DFT results

The (112̄0) facet of lanthanum copper indium oxide (LaCu₂InO₄) (space group No. 164) (5.4 Å thin film) was studied in HSE12s+SOC, where its EA equals 3.05 eV.
An isolated sheet of hafnium zirconium titanium sulfide (HfZr₂TiS₈) (space group No. 3) (1L nanosheet) was studied in rev-vdW-DF2, where its EA equals 5.69 eV.
Within SG4, the (112̄0) facet of rubidium potassium silver telluride (RbKAg₂Te₂) (space group No. 164) (11.8 Å thin film) is found to have an EA of 2.95 eV.
The (100) surface of ZnP2 (space group Pna21) (9.2 Å film) was studied in HISS, where its EA equals 3.25 eV.